Compound; Symmetry; Functional; V/N [Å³/atom]
ScGa₃O₆; R3, rhombohedral; PBE; 10.6
ZrTiSi2; P21/m; PBEsol; 16.0
Hg₄ZnTe₅; I-4m2, tetragonal; PBE; 35.3
Au₄Ag; R-3m, rhombohedral; EAM (force field); 16.9